Calculated properties

| Formula | Case | Theory | Remark | Result |
|---|---|---|---|---|
| gaseous InF(OH) | name: fluoro(hydroxo)indium | binary-encounter-Bethe (BEB) theory on G0W0 levels//ωB97X-D3(BJ) | not checked against measurements | electron-impact ionisation rate coefficient for Maxwellian electrons at kT = 2 eV 1.4e-16 m³/s; electron-impact ionisation rate coefficient for Maxwellian electrons at kT = 3 eV 1.2e-15 m³/s; electron-impact ionisation rate coefficient for Maxwellian electrons at kT = 5 eV 8.1e-15 m³/s; electron-impact ionisation rate coefficient for Maxwellian electrons at kT = 10 eV 4.4e-14 m³/s |
| gaseous PMe2(SMe) | name: (methanethiolato)dimethylphosphine | binary-encounter-Bethe (BEB) theory on G0W0 levels//ωB97X-D3(BJ) | not checked against measurements | electron-impact ionisation rate coefficient for Maxwellian electrons at kT = 2 eV 7.7e-16 m³/s; electron-impact ionisation rate coefficient for Maxwellian electrons at kT = 3 eV 5.2e-15 m³/s; electron-impact ionisation rate coefficient for Maxwellian electrons at kT = 5 eV 3e-14 m³/s; electron-impact ionisation rate coefficient for Maxwellian electrons at kT = 10 eV 1.4e-13 m³/s |
| gaseous Si2Br6 | name: hexabromodisilane | binary-encounter-Bethe (BEB) theory on G0W0 levels//ωB97X-D3(BJ) | not checked against measurements | electron-impact ionisation rate coefficient for Maxwellian electrons at kT = 2 eV 8.8e-16 m³/s; electron-impact ionisation rate coefficient for Maxwellian electrons at kT = 3 eV 7.7e-15 m³/s; electron-impact ionisation rate coefficient for Maxwellian electrons at kT = 5 eV 5e-14 m³/s; electron-impact ionisation rate coefficient for Maxwellian electrons at kT = 10 eV 2.5e-13 m³/s |
| gaseous GaCl3(NCMe) | name: (acetonitrile)trichlorogallium | binary-encounter-Bethe (BEB) theory on G0W0 levels//ωB97X-D3(BJ) | not checked against measurements | electron-impact ionisation rate coefficient for Maxwellian electrons at kT = 2 eV 4.1e-16 m³/s; electron-impact ionisation rate coefficient for Maxwellian electrons at kT = 3 eV 3.7e-15 m³/s; electron-impact ionisation rate coefficient for Maxwellian electrons at kT = 5 eV 2.6e-14 m³/s; electron-impact ionisation rate coefficient for Maxwellian electrons at kT = 10 eV 1.3e-13 m³/s |
| gaseous SnMe3(CH2SiMe3) | name: trimethyl(trimethylsilylmethyl)tin | binary-encounter-Bethe (BEB) theory on G0W0 levels//ωB97X-D3(BJ) | not checked against measurements | electron-impact ionisation rate coefficient for Maxwellian electrons at kT = 2 eV 7.9e-16 m³/s; electron-impact ionisation rate coefficient for Maxwellian electrons at kT = 3 eV 6.6e-15 m³/s; electron-impact ionisation rate coefficient for Maxwellian electrons at kT = 5 eV 4.3e-14 m³/s; electron-impact ionisation rate coefficient for Maxwellian electrons at kT = 10 eV 2.2e-13 m³/s |
| gaseous Ge(NH2)3 | name: triamidogermanium | binary-encounter-Bethe (BEB) theory on G0W0 levels//ωB97X-D3(BJ) | not checked against measurements | electron-impact ionisation rate coefficient for Maxwellian electrons at kT = 2 eV 6.2e-16 m³/s; electron-impact ionisation rate coefficient for Maxwellian electrons at kT = 3 eV 3.9e-15 m³/s; electron-impact ionisation rate coefficient for Maxwellian electrons at kT = 5 eV 2.1e-14 m³/s; electron-impact ionisation rate coefficient for Maxwellian electrons at kT = 10 eV 9.5e-14 m³/s |
| gaseous TaCl | name: tantalum monochloride | binary-encounter-Bethe (BEB) theory on G0W0 levels//ωB97X-D3(BJ) | not checked against measurements; a ground state's spin is unsure | electron-impact ionisation rate coefficient for Maxwellian electrons at kT = 2 eV 1.4e-15 m³/s; electron-impact ionisation rate coefficient for Maxwellian electrons at kT = 3 eV 7e-15 m³/s; electron-impact ionisation rate coefficient for Maxwellian electrons at kT = 5 eV 3e-14 m³/s; electron-impact ionisation rate coefficient for Maxwellian electrons at kT = 10 eV 1.1e-13 m³/s |
| gaseous Ta(NtBu)(OH)2 | name: (tert-butylimido)dihydroxotantalum | binary-encounter-Bethe (BEB) theory on G0W0 levels//ωB97X-D3(BJ) | not checked against measurements | electron-impact ionisation rate coefficient for Maxwellian electrons at kT = 2 eV 9.4e-16 m³/s; electron-impact ionisation rate coefficient for Maxwellian electrons at kT = 3 eV 6.2e-15 m³/s; electron-impact ionisation rate coefficient for Maxwellian electrons at kT = 5 eV 3.6e-14 m³/s; electron-impact ionisation rate coefficient for Maxwellian electrons at kT = 10 eV 1.7e-13 m³/s |
| gaseous SnH3(SMe) | name: trihydrido(methanethiolato)tin | binary-encounter-Bethe (BEB) theory on G0W0 levels//ωB97X-D3(BJ) | not checked against measurements | electron-impact ionisation rate coefficient for Maxwellian electrons at kT = 2 eV 5e-16 m³/s; electron-impact ionisation rate coefficient for Maxwellian electrons at kT = 3 eV 3.7e-15 m³/s; electron-impact ionisation rate coefficient for Maxwellian electrons at kT = 5 eV 2.2e-14 m³/s; electron-impact ionisation rate coefficient for Maxwellian electrons at kT = 10 eV 1e-13 m³/s |
| gaseous WCl5(NiPr2) | name: pentachloro(diisopropylamido)tungsten | binary-encounter-Bethe (BEB) theory on Hartree-Fock orbitals with an ωB97M-V threshold | not checked against measurements | electron-impact ionisation rate coefficient for Maxwellian electrons at kT = 2 eV 5.2e-16 m³/s; electron-impact ionisation rate coefficient for Maxwellian electrons at kT = 3 eV 5.1e-15 m³/s; electron-impact ionisation rate coefficient for Maxwellian electrons at kT = 5 eV 3.9e-14 m³/s; electron-impact ionisation rate coefficient for Maxwellian electrons at kT = 10 eV 2.3e-13 m³/s |
| gaseous TiOI | name: iodooxotitanium | binary-encounter-Bethe (BEB) theory on G0W0 levels//ωB97X-D3(BJ) | not checked against measurements | electron-impact ionisation rate coefficient for Maxwellian electrons at kT = 2 eV 6.2e-16 m³/s; electron-impact ionisation rate coefficient for Maxwellian electrons at kT = 3 eV 4.3e-15 m³/s; electron-impact ionisation rate coefficient for Maxwellian electrons at kT = 5 eV 2.3e-14 m³/s; electron-impact ionisation rate coefficient for Maxwellian electrons at kT = 10 eV 9.8e-14 m³/s |
| gaseous WCl5(py) | name: pentachloro(pyridine)tungsten | binary-encounter-Bethe (BEB) theory on G0W0 levels//ωB97X-D3(BJ) | not checked against measurements | electron-impact ionisation rate coefficient for Maxwellian electrons at kT = 2 eV 9.5e-16 m³/s; electron-impact ionisation rate coefficient for Maxwellian electrons at kT = 3 eV 7.9e-15 m³/s; electron-impact ionisation rate coefficient for Maxwellian electrons at kT = 5 eV 5.1e-14 m³/s; electron-impact ionisation rate coefficient for Maxwellian electrons at kT = 10 eV 2.6e-13 m³/s |
| gaseous TaO2I | name: iododioxotantalum | binary-encounter-Bethe (BEB) theory on G0W0 levels//ωB97X-D3(BJ) | not checked against measurements | electron-impact ionisation rate coefficient for Maxwellian electrons at kT = 2 eV 3.8e-16 m³/s; electron-impact ionisation rate coefficient for Maxwellian electrons at kT = 3 eV 3.2e-15 m³/s; electron-impact ionisation rate coefficient for Maxwellian electrons at kT = 5 eV 2e-14 m³/s; electron-impact ionisation rate coefficient for Maxwellian electrons at kT = 10 eV 9.8e-14 m³/s |
| gaseous SiEt4 | name: tetraethylsilane | binary-encounter-Bethe (BEB) theory on G0W0 levels//ωB97X-D3(BJ) | not checked against measurements | electron-impact ionisation rate coefficient for Maxwellian electrons at kT = 2 eV 5.7e-16 m³/s; electron-impact ionisation rate coefficient for Maxwellian electrons at kT = 3 eV 5.2e-15 m³/s; electron-impact ionisation rate coefficient for Maxwellian electrons at kT = 5 eV 3.6e-14 m³/s; electron-impact ionisation rate coefficient for Maxwellian electrons at kT = 10 eV 2e-13 m³/s |
| gaseous CoHF | name: fluorohydridocobalt | binary-encounter-Bethe (BEB) theory on G0W0 levels//ωB97X-D3(BJ) | not checked against measurements | electron-impact ionisation rate coefficient for Maxwellian electrons at kT = 2 eV 6.9e-17 m³/s; electron-impact ionisation rate coefficient for Maxwellian electrons at kT = 3 eV 7.1e-16 m³/s; electron-impact ionisation rate coefficient for Maxwellian electrons at kT = 5 eV 5.4e-15 m³/s; electron-impact ionisation rate coefficient for Maxwellian electrons at kT = 10 eV 3.1e-14 m³/s |
| gaseous Cu(dmae)2 | name: bis(2-dimethylaminoethoxo)copper | binary-encounter-Bethe (BEB) theory on Hartree-Fock orbitals with an ωB97M-V threshold | not checked against measurements; its ionization threshold is unsure | electron-impact ionisation rate coefficient for Maxwellian electrons at kT = 2 eV 6e-16 m³/s; electron-impact ionisation rate coefficient for Maxwellian electrons at kT = 3 eV 4.7e-15 m³/s; electron-impact ionisation rate coefficient for Maxwellian electrons at kT = 5 eV 3.1e-14 m³/s; electron-impact ionisation rate coefficient for Maxwellian electrons at kT = 10 eV 1.8e-13 m³/s |
| gaseous CrF3 | name: chromium trifluoride | binary-encounter-Bethe (BEB) theory on G0W0 levels//ωB97X-D3(BJ) | not checked against measurements | electron-impact ionisation rate coefficient for Maxwellian electrons at kT = 2 eV 3.1e-17 m³/s; electron-impact ionisation rate coefficient for Maxwellian electrons at kT = 3 eV 4.3e-16 m³/s; electron-impact ionisation rate coefficient for Maxwellian electrons at kT = 5 eV 4.3e-15 m³/s; electron-impact ionisation rate coefficient for Maxwellian electrons at kT = 10 eV 3.1e-14 m³/s |
| gaseous Pt(MeCp)Me3 | name: trimethyl(methylcyclopentadienyl)platinum | binary-encounter-Bethe (BEB) theory on G0W0 levels//ωB97X-D3(BJ) | not checked against measurements | electron-impact ionisation rate coefficient for Maxwellian electrons at kT = 2 eV 1.4e-15 m³/s; electron-impact ionisation rate coefficient for Maxwellian electrons at kT = 3 eV 9.3e-15 m³/s; electron-impact ionisation rate coefficient for Maxwellian electrons at kT = 5 eV 5.3e-14 m³/s; electron-impact ionisation rate coefficient for Maxwellian electrons at kT = 10 eV 2.5e-13 m³/s |
| gaseous Ti(NMe2)2(OH) | name: bis(dimethylamido)(hydroxo)titanium | binary-encounter-Bethe (BEB) theory on Hartree-Fock orbitals with an ωB97M-V threshold | not checked against measurements | electron-impact ionisation rate coefficient for Maxwellian electrons at kT = 2 eV 8.2e-16 m³/s; electron-impact ionisation rate coefficient for Maxwellian electrons at kT = 3 eV 5e-15 m³/s |
| gaseous HfCl3(OH) | name: trichloro(hydroxo)hafnium | binary-encounter-Bethe (BEB) theory on G0W0 levels//ωB97X-D3(BJ) | not checked against measurements | electron-impact ionisation rate coefficient for Maxwellian electrons at kT = 2 eV 2.4e-16 m³/s; electron-impact ionisation rate coefficient for Maxwellian electrons at kT = 3 eV 2.6e-15 m³/s; electron-impact ionisation rate coefficient for Maxwellian electrons at kT = 5 eV 2e-14 m³/s; electron-impact ionisation rate coefficient for Maxwellian electrons at kT = 10 eV 1.1e-13 m³/s |
| gaseous Ti(NEt2)4 | name: tetrakis(diethylamido)titanium | binary-encounter-Bethe (BEB) theory on G0W0 levels//ωB97X-D3(BJ) | not checked against measurements | electron-impact ionisation rate coefficient for Maxwellian electrons at kT = 2 eV 2.5e-15 m³/s; electron-impact ionisation rate coefficient for Maxwellian electrons at kT = 3 eV 1.6e-14 m³/s; electron-impact ionisation rate coefficient for Maxwellian electrons at kT = 5 eV 9.4e-14 m³/s; electron-impact ionisation rate coefficient for Maxwellian electrons at kT = 10 eV 4.6e-13 m³/s |
| gaseous Hf(SH) | name: (sulfanyl)hafnium | binary-encounter-Bethe (BEB) theory on G0W0 levels//ωB97X-D3(BJ) | not checked against measurements | electron-impact ionisation rate coefficient for Maxwellian electrons at kT = 2 eV 2.1e-15 m³/s; electron-impact ionisation rate coefficient for Maxwellian electrons at kT = 3 eV 9.7e-15 m³/s; electron-impact ionisation rate coefficient for Maxwellian electrons at kT = 5 eV 3.8e-14 m³/s; electron-impact ionisation rate coefficient for Maxwellian electrons at kT = 10 eV 1.3e-13 m³/s |
| gaseous NiI(NH2) | name: amidoiodonickel | binary-encounter-Bethe (BEB) theory on G0W0 levels//ωB97X-D3(BJ) | not checked against measurements | electron-impact ionisation rate coefficient for Maxwellian electrons at kT = 2 eV 6.1e-16 m³/s; electron-impact ionisation rate coefficient for Maxwellian electrons at kT = 3 eV 4.1e-15 m³/s; electron-impact ionisation rate coefficient for Maxwellian electrons at kT = 5 eV 2.2e-14 m³/s; electron-impact ionisation rate coefficient for Maxwellian electrons at kT = 10 eV 9.6e-14 m³/s |
| gaseous VO(OiPr)3 | name: triisopropoxooxovanadium | binary-encounter-Bethe (BEB) theory on G0W0 levels//ωB97X-D3(BJ) | not checked against measurements | electron-impact ionisation rate coefficient for Maxwellian electrons at kT = 2 eV 5.8e-16 m³/s; electron-impact ionisation rate coefficient for Maxwellian electrons at kT = 3 eV 5.5e-15 m³/s; electron-impact ionisation rate coefficient for Maxwellian electrons at kT = 5 eV 4.1e-14 m³/s; electron-impact ionisation rate coefficient for Maxwellian electrons at kT = 10 eV 2.3e-13 m³/s |